GW (G0W0 from PBE) gives GeSiO4 [P63] (at 9 GPa) a calculated E_gap of 7.56 eV.
DFT (PBE) predicts that Rb3Cl2I [P-6m2] (remark: doubtful: it includes the strain energy of another functional's geometry) has a formation energy of -1.78 eV/atom.
DFT (r2SCAN) gives TiNbGe4 [F222] (at 20 GPa) an electronic DOS in a window of about ±0.2 eV centered on the Fermi energy of 0.253 states/eV per atom.
Stillinger-Weber (force field) predicts that HgZnSSe [Pmm2] has a volume per atom of 23.9 A^3/atom.
DFT (PBEsol) gives CdZn3Se4 [P-43m] (+1.6% biaxial strain parallel to (001)) a crystallographic density D_x of 5.394 g/cc, a ⟨d_NN⟩ of 2.482 angstrom, a shortest Cd–X distance (X in the first shell) of 2.613 angstrom, a longest center-to-vertex distance in the Cd coordination polyhedron of 2.613 angstrom and a (001) out-of-plane strain of -2.049 %.
DFT (PBEsol) predicts that silicon carbide [P3m1] has an electronic DOS in a window of about ±0.4 eV centered on the Fermi energy of 0.254 states/eV per atom.
DFT (PBEsol) gives Ga2Al2SbPAs2 [Ama2] a hole effective mass (harmonic mean over directions) of 0.170 m0 and a relative energy vs. Fmm2 ordering of 12.00 meV/atom.
DFT (PBE) gives CdSnSSe [P4/mmm] (at 3 GPa) a lattice parameter along the a axis of 4.054 angstrom, a cell length c of 5.612 angstrom, a crystallographic density D_x of 6.162 g/cc, a ⟨d_NN⟩ of 2.806 angstrom, a shortest Sn–X distance (X in the first shell) of 2.806 angstrom and a longest center-to-vertex distance in the Sn coordination polyhedron of 2.866 angstrom.